First-principles data

We ran DFT (LDA) on Nd-doped polar orthorhombic ZrO₂ (Pca2₁) with Nd on 6.25% of cation sites and charge-compensating vacancies on 1.56% of O sites ((001) film at 0% biaxial strain, one quasi-random Zr30Nd2O63 cell, uniform polarization reversal with oxygen crossing the cation planes, through Pbcm) (remark: not checked against measurements) and found that its ferroelectric switching barrier is 128.5 meV per formula unit, its energy of the polarization-reversed state with respect to the starting state, for a fixed dopant arrangement is 3.4 meV per formula unit and its ½ΔP on switching, c-axis component is 66.1 μC cm⁻².
When polar orthorhombic (Pca21) ZrO2 with Tb on 6.25% of the cation sites and compensating vacancies on 1.56% of the O sites (stress-free, one quasi-random Zr30Tb2O63 cell, lowest unconstrained path found for polarization reversal in 32 formula units) is calculated with DFT (r2SCAN) (remark: not checked against measurements), the ferroelectric switching barrier is 16.8 meV per formula unit.
We ran DFT (r2SCAN) on polar orthorhombic ZrO₂ (Pca2₁) with N on 3.12% of anion sites, charge-compensated by vacancies on 1.56% of O sites ((001) film at +2% biaxial strain, Zr32O61N2 cell, lowest unconstrained path found for polarization reversal in 32 formula units) (remark: not checked against measurements; the path passes a structure below both polar states) and found that its ferroelectric switching barrier is 13.0 meV per formula unit.
We ran r²SCAN+rVV10 on Pca2₁ Hf₀.₅Zr₀.₅O₂ with 12.5% Ce on the cation sites ((001) film at 0% biaxial strain, one quasi-random Hf14Zr14Ce4O64 cell, lowest unconstrained path found for polarization reversal in 32 formula units) (remark: not checked against measurements) and found that its ferroelectric switching barrier is 38.4 meV per formula unit.
We ran r²SCAN+rVV10 on In-doped polar orthorhombic HfO₂ (Pca2₁) with In on 6.25% of cation sites and charge-compensating vacancies on 1.56% of O sites ((001) film at 0% biaxial strain, one quasi-random Hf30In2O63 cell, uniform polarization reversal with the polar and spacer layers swapping roles) (remark: not checked against measurements) and found that its ferroelectric switching barrier is 69.3 meV per formula unit, its energy of the polarization-reversed state with respect to the starting state, for a fixed dopant arrangement is 7.8 meV per formula unit and its ½ΔP on switching, c-axis component is 50.3 μC cm⁻².
We ran HSE06 on r²SCAN+rVV10 geometries on Sc- and W-codoped o-Hf₀.₅Zr₀.₅O₂ (Pca2₁), Sc at 12.5% and W at 6.25% of the cation sublattice (stress-free, one quasi-random Hf13Zr13Sc4W2O64 cell, uniform polarization reversal with the polar and spacer layers swapping roles) (remark: not checked against measurements; may be too low, as this method's own top may lie elsewhere; another path to the same state is lower) and found that its ferroelectric switching barrier is 14.1 meV per formula unit.
When Ba-doped polar orthorhombic Hf₀.₅Zr₀.₅O₂ (Pca2₁) with Ba on 3.12% of cation sites and charge-compensating vacancies on 1.56% of O sites ((111) film at -2% biaxial strain, one quasi-random Zr16Hf15BaO63 cell, uniform polarization reversal with oxygen crossing the cation planes, through Pbcm) is calculated with r²SCAN+rVV10 (remark: not checked against measurements), the ferroelectric switching barrier is 124.7 meV per formula unit, the energy of the polarization-reversed state with respect to the starting state, for a fixed dopant arrangement is -4.9 meV per formula unit, the ½ΔP on switching, c-axis component is 61.5 μC cm⁻² and the P_s along the film normal is 36.6 μC cm⁻².
When (Ca, Hf)-codoped w-AlN with Ca on 8.33% and Hf on 8.33% of cation sites ((0001) film at -3% biaxial strain, one quasi-random Al40Ca4Hf4N48 cell, lowest unconstrained path found for polarization reversal in 48 formula units) is calculated with DFT (LDA) (remark: not checked against measurements), the ferroelectric switching barrier is 89.7 meV per formula unit.
We ran DFT (LDA) on polar orthorhombic (Pca2_1) Hf₀.₅Zr₀.₅O₂, La on 6.25% of cation sites, Ce on 3.12% of cation sites, compensating O vacancies on 1.56% of O sites (stress-free, one quasi-random Zr15Hf14La2CeO63 cell, uniform polarization reversal with the polar and spacer layers swapping roles) (remark: not checked against measurements) and found that its ferroelectric switching barrier is 38.1 meV per formula unit, its energy of the polarization-reversed state with respect to the starting state, for a fixed dopant arrangement is 19.0 meV per formula unit and its ½ΔP on switching, c-axis component is 46.6 μC cm⁻².
We ran DFT (PBEsol) on La- and V-codoped o-ZrO₂ (Pca2₁), La at 9.38% and V at 9.38% of the cation sublattice (stress-free, one quasi-random Zr26La3V3O64 cell, lowest unconstrained path found for polarization reversal in 32 formula units) (remark: not checked against measurements; the polar phase is strongly distorted) and found that its ferroelectric switching barrier is 19.2 meV per formula unit.
We ran r²SCAN+rVV10 on Pca2₁ Hf₀.₅Zr₀.₅O₂ with 12.5% Ti on the cation sites ((111) film at -2% biaxial strain, one quasi-random Hf14Zr14Ti4O64 cell, uniform polarization reversal through the tetragonal structure) (remark: not checked against measurements; the tetragonal structure is distorted) and found that its ferroelectric switching barrier is 40.8 meV per formula unit, its energy of the polarization-reversed state with respect to the starting state, for a fixed dopant arrangement is -0.7 meV per formula unit, its ½ΔP on switching, c-axis component is 59.1 μC cm⁻² and its P_s along the film normal is 35.2 μC cm⁻².
We ran r²SCAN+rVV10 on Y-doped polar orthorhombic Hf₀.₂₅Zr₀.₇₅O₂ (Pca2₁) with Y on 6.25% of cation sites and charge-compensating vacancies on 1.56% of O sites (stress-free, one quasi-random Zr23Hf7Y2O63 cell, uniform polarization reversal with the polar and spacer layers swapping roles) (remark: not checked against measurements) and found that its ferroelectric switching barrier is 38.1 meV per formula unit, its energy of the polarization-reversed state with respect to the starting state, for a fixed dopant arrangement is 15.7 meV per formula unit and its ½ΔP on switching, c-axis component is 48.1 μC cm⁻².
When Sc-doped polar orthorhombic HfO₂ (Pca2₁) with Sc on 6.25% of cation sites and charge-compensating vacancies on 1.56% of O sites ((111) film at -2% biaxial strain, one quasi-random Hf30Sc2O63 cell, lowest unconstrained path found for polarization reversal in 32 formula units) is calculated with HSE06 on r²SCAN+rVV10 geometries (remark: not checked against measurements), the ferroelectric switching barrier is 32.8 meV per formula unit.
When wurtzite AlN with Mg and Zr substituting for 12.5% and 12.5% of all cations, respectively, and successively filling neighboring (0001) planes (stress-free, Al36Mg6Zr6N48 cell, uniform polarization reversal through the layered hexagonal structure) is calculated with DFT (PBEsol) (remark: not checked against measurements), the ferroelectric switching barrier is 145.0 meV per formula unit, the energy of the polarization-reversed state with respect to the starting state, for a fixed dopant arrangement is 0.0 meV per formula unit and the ½ΔP on switching, c-axis component is 125.6 μC cm⁻².
We ran DFT (LDA) on (Zn, Sn)-codoped w-GaN with Zn on 16.7% and Sn on 16.7% of cation sites (stress-free, one quasi-random Ga32Zn8Sn8N48 cell, lowest unconstrained path found for polarization reversal in 48 formula units) (remark: not checked against measurements) and found that its ferroelectric switching barrier is 100.9 meV per formula unit.
When polar orthorhombic (Pca2_1) Hf₀.₅Zr₀.₅O₂, La on 6.25% of cation sites, Gd on 6.25% of cation sites, compensating O vacancies on 3.12% of O sites (stress-free, one quasi-random Hf14Zr14La2Gd2O62 cell, lowest unconstrained path found for polarization reversal in 32 formula units) is calculated with r²SCAN+rVV10 (remark: not checked against measurements), the ferroelectric switching barrier is 81.8 meV per formula unit.